Computed values

- intermetallic Fe8Co3Ni (P4/mmm), (113) facet: r²SCAN surface energy 2.57 J/m2